DFT results

## the gas-phase dissociative ionization e⁻ + SiOF(OH) → SiO(OH)⁺ + F + 2 e⁻
B2GP-PLYP-D3(BJ)//ωB97X-D3(BJ) results
remark: not checked against measurements
0 K thermochemical limit for the reaction: 15.34 eV

## dissociative electron capture by GaCl2(OSiH3) in the gas phase giving GaCl2 + SiH3O⁻
ωB97M-V//ωB97X-D3(BJ) results
remark: not checked against measurements
0 K thermochemical limit for the reaction: 1.18 eV

## gas-phase dissociative ionization e⁻ + Si(NMe2)3(NEtMe) → Si(NMe2)2(NEtMe) + NMe2⁺ + 2 e⁻
PBE0-D3(BJ)//ωB97X-D3(BJ) results
remark: not checked against measurements; a ground state's spin is unsure; the ion is taken intact, though it has a lower isomer
0 K thermochemical limit for the reaction: 12.69 eV

## dissociative ionization of gaseous Ru(CO)4(N2) by electron impact to give Ru(CO)4 + N2⁺ + 2 e⁻
B2GP-PLYP-D3(BJ)//ωB97X-D3(BJ) results
remark: not checked against measurements
0 K thermochemical limit for the reaction: 15.93 eV